Simulation summary

| formula | space group | system | functional | remark | result |
|---|---|---|---|---|---|
| VFeP | Pnma | - | MS1 | - | density of electronic states g(E) within roughly 0.4 eV on either side of the Fermi level 0.543 states/eV per atom |
| Sr2Ir3AuGa4 | C222 | Al_Ga defect (site 1 of 3), 1/12 substitution | BEEF-vdW | - | density of electronic states g(E) within roughly 0.4 eV on either side of the Fermi level 0.485 states/eV per atom |
| Sc2ZnAl2 | P4/mbm | - | r2SCAN meta-GGA | - | density of electronic states g(E) within roughly 0.4 eV on either side of the Fermi level 0.475 states/eV per atom |
| Y3AgPd2Si2Ge | Amm2 | - | GGA-PBEsol | - | density of electronic states g(E) within roughly 0.4 eV on either side of the Fermi level 0.515 states/eV per atom; energy relative to the composition-weighted average of Y3Ag3Si2Ge and Y3Pd3Si2Ge in their P-62m forms 6.587 meV/atom |
| ZrNiSi | Pnma | - | r2SCAN+SOC | - | density of electronic states g(E) within roughly 0.4 eV on either side of the Fermi level 0.429 states/eV per atom |
| vanadyl molybdate | P4/n | Ge_O defect (2-fold site), 1/20 substitution | HSE06 hybrid DFT | doubtful: the cell isn't fully relaxed | density of electronic states g(E) within roughly 0.4 eV on either side of the Fermi level 0.003 states/eV per atom; total magnetic moment per cell 8 Bohr magnetons; largest local spin magnetic moment μ_spin 2.216 Bohr magnetons |
| BaPtCu | P-6m2 | - | GGA-PBEsol | - | density of electronic states g(E) within roughly 0.4 eV on either side of the Fermi level 0.440 states/eV per atom |
| YSc2Al | P4/mmm | neutral Al-on-Y antisite, 32-atom cell | HISS | - | density of electronic states g(E) within roughly 0.4 eV on either side of the Fermi level 0.907 states/eV per atom |
| Co3AgCu3 | P63mc | Mn_Cu defect (site 1 of 3), 5.56% Mn doping | GGA-PBEsol | - | density of electronic states g(E) within roughly 0.4 eV on either side of the Fermi level 0.719 states/eV per atom; degree of spin polarisation around EF -50.66 %; largest local spin magnetic moment μ_spin 3.149 Bohr magnetons |
| TaSn3SSe7 | Pm | neutral O interstitial, 24-atom cell | rVV10 | - | density of electronic states g(E) within roughly 0.4 eV on either side of the Fermi level 0.259 states/eV per atom |
| Pt3In2 | P63/mmc | Sr_In defect (site 1 of 3), 1/16 substitution | r2SCAN meta-GGA | - | density of electronic states g(E) within roughly 0.4 eV on either side of the Fermi level 0.239 states/eV per atom |
| CeNi2Al3 | P6/mmm | Sr_Ce defect, 1/6 substitution | MS1 | doubtful: the result may have an error that comes from the set-up or the analysis | density of electronic states g(E) within roughly 0.4 eV on either side of the Fermi level 1.103 states/eV per atom |